anti-K2NiF4-type Bi2Ca4O, N replacing O (NO)
functional: the study of a defect (r²SCAN+rVV10, against HSE06's band edges)
ΔHf of the defect at EF = E_VBM + Eg/2 in its most favorable growth limit: -0.38 eV

Hf2Mn (Fd-3m), no spin
functional: r2SCAN
compression modulus: 149 GPa

tetragonal BiGa2P (I-42d), interstitial H atom (H_i)
functional: r²SCAN+rVV10
partial atomic volume of a single added H atom: 1.7 Å^3
change in total cell magnetisation on addition of one hydrogen atom: 0.00 Bohr magnetons

monoclinic MoN2Y (P2/c)
functional: r2SCAN
maximum atomic magnetic moment μ_max: 1.11 Bohr magnetons
magnetization: 0.00 T
FM stabilisation energy against the most favourable competing order: -132 meV per magnetic atom

trigonal BrCa2H3 (P-3m1)
functional: r2SCAN
compression modulus: 45 GPa

Cd2GeP4 (Pnma), (101) surface
functional: r2SCAN
E_surf: 0.6 J/m^2

LaCu3Ru4O12 (Im-3)
functional: r2SCAN
elastic shear modulus: 91 GPa
Young modulus: 241 GPa

rhombohedral CdHgO2 (R-3m)
functional: HSE06
net spin moment: 0.0 μB/atom

CaCu2SiSe4 (Pmn21)
functional: HSE06
theoretical smallest valence-to-conduction band separation at the same k-point: 2.52 eV
theoretical band gap in the presence of spin-orbit coupling: 2.43 eV
volumetric mass density: 4.46 g/cc
formation energy ΔEcp relative to the most competing phases: 33 meV per atom

vacancy-ordered double perovskite rubidium hexabromopalladate (210) surface
functional: r²SCAN+rVV10
E_surf: 0.3 J/m^2

NiVTe2 (Pmna)
functional: r2SCAN
elastic shear modulus: 13 GPa
Young modulus: 33 GPa

monoclinic NiPt3Si4 (P21/m)
functional: r2SCAN
compression modulus: 189 GPa

rhombohedral Li2Ni15Tb2 (R-3m)
functional: r2SCAN
atomic volume: 12 Å3/atom

orthorhombic Ga8Ge (Fmmm)
functional: r²SCAN+rVV10
net spin moment: 0.0 μB/atom

Ni4Ru3 (I4/mmm)
functional: r2SCAN
remark: the magnetic order is undecided
maximum atomic magnetic moment μ_max: 0.56 Bohr magnetons
magnetization: 0.00 T
magnitude of the spin polarisation of the Fermi-level density of states: 0.00 %
FM stabilisation energy against the most favourable competing order: -4 meV per magnetic atom

CaRuO3 (Pnma)
functional: r2SCAN
spontaneous volume magnetostriction ωs relative to the non-magnetic state: 1.05 %
magnetic deformation ΣM: 0.29 %

tetragonal tricadmium silicate (101) surface (P4/nmm)
functional: HSE06, as a correction to r²SCAN+rVV10
HSE06-calculated ionization energy (IE): 6.93 eV
depth of the HSE06 conduction band edge below the vacuum level at the most stable surface: 4.38 eV

trigonal lithium strontium orthosilicate (10-14) surface (P3121)
functional: r²SCAN+rVV10
ionization potential (semilocal DFT): 6.13 eV
electron affinity (semilocal DFT): 0.82 eV

rhombohedral MgN2Ti (R-3m)
functional: HSE06
atomic volume: 10 Å3/atom

monoclinic BaO6VW (C2/c)
functional: r²SCAN+U
remark: the magnetic order is undecided
maximum atomic magnetic moment μ_max: 0.80 Bohr magnetons
magnetization: 0.09 T
FM stabilisation energy against the most favourable competing order: 0.0 meV per magnetic atom

orthorhombic RhTmZn (Pnma)
functional: r2SCAN
volumetric mass density: 10.40 g/cc
formation energy ΔEcp relative to the most competing phases: -14 meV per atom
DOS at EF: 0.43 per eV per atom

CaCu5-type YCu5 (P6/mmm)
functional: r2SCAN
formation energy per atom: -0.2 eV per atom

hexagonal NiSn2Zr6 (10-10) surface (P-62m), nonmagnetic calculation
functional: r2SCAN
E_surf: 1.8 J/m^2

MnSc24Se24S23 (P1)
functional: r2SCAN
formation energy per atom: -1.7 eV per atom